First-principles data

| Compound | Space group | System | Method | Remark | Result | experiment |
|---|---|---|---|---|---|---|
| PtBaSi3 | I4mm, tetragonal | - | DFT (PBE) | - | formation energy -0.62 eV atom⁻¹ | - |
| B(C(F)(C(F)(F)F)C(F)(F)F)2Cl, 100 °C | - | - | B3LYP-D3(BJ) | - | ETS on oxide 0.16 eV; ΔE_rxn on oxide -0.86 eV | - |
| rock salt caesium hydride | - | - | r2SCAN+rVV10 | - | mass per unit volume 3.58 g cm⁻³; decomposition energy (negative if stable) 6 meV per atom; cohesive energy (E_coh) 1.85 eV atom⁻¹ | density = 3.42 g/cm³ (rock salt, direct determination), cohesive energy = 82 kcal/mol |
| Ca3S2F2 | R-3m, rhombohedral | - | DFT (PBEsol) | - | mass per unit volume 2.86 g cm⁻³ | - |
| Nb3YN6 | Cm, monoclinic | - | DFT (r2SCAN) | - | atomic volume 14.2 Å³/atom | - |
| ⅔ CN + ⅓ P on the C face of 3C-SiC(111) at −2.5% strain | - | - | DFT (PBEsol) | counted from the hydrogen-terminated face | change in surface stress -4.91 N/m | - |
| Pb2Pt6P | I4/mmm, tetragonal | - | DFT (r2SCAN) | - | total magnetic moment per atom 0.00 μB per atom | - |
| (0001)-oriented Al2SeS2 surface | R-3m, rhombohedral | - | r2SCAN+rVV10 | - | IP 6.62 eV | - |
| Ba2CuO4 | I4/mmm | - | DFT (r2SCAN) | - | mass per unit volume 6.44 g cm⁻³; decomposition energy (negative if stable) 64 meV per atom; cohesive energy (E_coh) 4.69 eV atom⁻¹; total density of states (TDOS) at EF 0.34 per eV per atom | - |
| InNi2Y3 | Amm2, orthorhombic | - | DFT (PBE) | - | mass per unit volume 6.06 g cm⁻³; decomposition energy (negative if stable) 27 meV per atom; cohesive energy (E_coh) 4.52 eV atom⁻¹; total density of states (TDOS) at EF 0.63 per eV per atom | - |
| four-coordinate F with Ti and Mg neighbors in Y2O3 (Δμ(O) = −4 eV) | - | - | r2SCAN (Freysoldt) | - | E_opt of the first trapped electron 2.47 eV | - |
| HfO2: monoclinic HfO2 with 1 Ag, 1 F and 1 H added, in charge state +2, structure 458628 | - | - | PBEsol | - | E − E_start -1.19 eV | - |
| Rb2ZrBr6 | Fm-3m | - | r2SCAN+rVV10 | - | formation energy -1.86 eV atom⁻¹ | - |
| Cu27TlI28 | P3, trigonal | - | hybrid DFT (HSE06) | - | calculated bandgap energy 2.80 eV | - |
| W3Ta5ZrLa | P4/nmm, tetragonal | spin polarization neglected | DFT (r2SCAN) | - | atomic volume 19.5 Å³/atom | - |
| FCC gold | - | - | PBE surface energies in the Wulff construction | - | proportion of the predominant facets 60.6 % | - |